DFT results

According to SevenNet-0 (machine-learned potential), Mn3VIn2B4 (Cm, No. 8) has a maximum zone-centre phonon frequency ω_max of the modelled cell of 779.6 1/cm and a ΔH_mix relative to Mn2InB2 (Cmmm) and V2InB2 (Cmmm) of 3.450 meV atom⁻¹.
At the PW91 level, A15 triniobium germanide (Pm-3n, No. 223) shows a maximum zone-centre phonon frequency ω_max of the modelled cell of 202.4 1/cm.
According to GGA-PBE, a sheet of Bi2Sb2SeS5 has a maximum zone-centre phonon frequency ω_max of the modelled cell of 260.1 1/cm.
At the PET-MAD-S 1.6 (machine-learned potential) level, Ta3Nb2Si2C3 (Imm2, No. 44) shows a maximum zone-centre phonon frequency ω_max of the modelled cell of 624.4 1/cm.
At the PBE+D3 level, ordered Al0.5Ga0.5P (P-4m2, No. 115) shows a maximum zone-centre phonon frequency ω_max of the modelled cell of 433.0 1/cm and a ΔH_mix relative to AlP (F-43m) and GaP (F-43m) of 3.059 meV atom⁻¹.
According to MACE-MPA-0 (machine-learned potential), CaPbZrHfO6 (R3m, No. 160) has a maximum zone-centre phonon frequency ω_max of the modelled cell of 784.4 1/cm.
At the GGA-PBE level, a two-dimensional structure of Ga6Te3Se2S shows a maximum zone-centre phonon frequency ω_max of the modelled cell of 291.6 1/cm.
According to GGA-PBE, chalcopyrite silver thioaluminate has a maximum zone-centre phonon frequency ω_max of the modelled cell of 419.5 1/cm.
At the PET-MAD-S 1.6 (machine-learned potential) level, a two-dimensional structure of AlB2N3 shows a maximum zone-centre phonon frequency ω_max of the modelled cell of 1199 1/cm.
According to PET-MAD-S 1.6 (machine-learned potential), KNa2Au3Sb2 (R3m, No. 160) has a maximum zone-centre phonon frequency ω_max of the modelled cell of 193.9 1/cm.
According to PBE+D3(BJ), BiSb3Te6 (Pm, No. 6) has a maximum zone-centre phonon frequency ω_max of the modelled cell of 165.5 1/cm and a ΔH_mix relative to Bi2Te3 (R-3m) and Sb2Te3 (R-3m) of 1.454 meV atom⁻¹.
According to GGA-PBEsol, Rb2Sn2O3 (R-3m, No. 166) has a maximum zone-centre phonon frequency ω_max of the modelled cell of 674.5 1/cm.
At the DFT-LDA level, GeScBiTe4 (I-4m2, No. 119) shows a maximum zone-centre phonon frequency ω_max of the modelled cell of 224.5 1/cm.
According to GGA-PBEsol, ordered SrZr0.5Ti0.5O3 (Fm-3m, No. 225) has a maximum zone-centre phonon frequency ω_max of the modelled cell of 843.8 1/cm.
At the PET-OMat-S (machine-learned potential) level, HfTa2MoW2C6 (Pm, No. 6) shows a maximum zone-centre phonon frequency ω_max of the modelled cell of 678.7 1/cm.
At the GGA-PBE level, Ag2AlF5 (P4/mmm, No. 123) shows a maximum zone-centre phonon frequency ω_max of the modelled cell of 661.5 1/cm.